TlGaTe2 (P-6m2) | PBE+D3(BJ) | formation energy -0.1 eV/atom
rhombohedral Au4Y3 (No. 148) | r²SCAN | formation energy -1.0 eV/atom